Computed values

Crystal & Space group & System & Theory & Remark & Substitution energy E_sub [eV] \\
\hline
Ge5Si9C2 & Cm & Pb substituting for Si (site 6 of 9), 1 in 27 & PET-MAD-S 1.6 (machine-learned potential) & - & 1.77 \\
L12 Pt₃Sn & - & point defect W_{Sn}, 1-in-8 replacement & DFT (PBEsol) & doubtful & 1.05 \\
SrTl₂O₂ & R-3m & point defect Hg_{Tl}, 1-in-14 replacement & vdW-DF2 & doubtful: it includes the strain energy of another functional's geometry & 1.72 \\
copper indium telluride & I-42d & point defect Pb_{Cu}, 1-in-8 replacement & OFR2 & doubtful: it includes the strain energy of another functional's geometry & 1.03 \\
Zr₄GaSb & P4/mcc & point defect Al_{Ga}, 1-in-4 replacement & r2SCAN meta-GGA & - & 0.48 \\
ScIn₇N₈ & C2/m & point defect As_{N} (site 1 of 4), 1-in-16 replacement & DFT (PBEsol) & - & 2.90 \\
4H-zinc sulphide & - & point defect Bi_{S} (site 2 of 2), 1-in-16 replacement & SevenNet-0+D3(BJ) (machine-learned potential) & - & 3.34 \\
ScNi2Cu4 & I4/mmm & Ta substituting for Sc, 1 in 4 & r²SCAN+SOC & - & 1.85 \\
Cd₄STe₃ & Pmm2 & point defect Br_{S}, 1-in-4 replacement & DFT-LDA & - & 0.68 \\
Na₃WO₄Cl & P4/nmm & point defect S_{O}, 1-in-16 replacement & optB86b-vdW & doubtful: it includes the strain energy of another functional's geometry & 2.77 \\
Ti₂NbAl₅ & I4/mmm & point defect Ga_{Al} (next to 8 Al and 4 Nb), 1-in-25 replacement & r²SCAN+rVV10+SOC & - & 0.11 \\
CaMg₂Pd₉ & P4/mmm & point defect Ni_{Pd} (site 3 of 4), 1-in-18 replacement & mBEEF & doubtful: it includes the strain energy of another functional's geometry & 0.40 \\
In₂Ga₄BP₇ & Cm & point defect Si_{In} (site 2 of 2), 1-in-4 replacement & r²SCAN+rVV10 & doubtful: it includes the strain energy of another functional's geometry & 0.84 \\
NaSeAsS & Cc & point defect Rb_{Na}, 1-in-8 replacement & MACE-MPA-0+D3(BJ) (machine-learned potential) & - & 0.45 \\
CaNi₄Au₈ & C2/m & point defect Pt_{Au} (14-fold site), 1-in-16 replacement & r²SCAN+SOC & doubtful: it includes the strain energy of another functional's geometry & 0.06 \\
Al$_{5}$W & P6$_{3}$22 & Bi-for-Al substitution (site 3 of 3), sublattice concentration 1/30 & SCAN+rVV10 & doubtful: it includes the strain energy of another functional's geometry & 2.93 \\